| formula | symmetry | functional | result |
|---|---|---|---|
| Bi<sub>3</sub>AsTe<sub>6</sub> | R3m | HSE06 hybrid DFT | calculated bandgap energy 0.77 eV |
| AgInSnS4 | Imma | r2SCAN meta-GGA | formation energy per atom -0.56 eV/atom |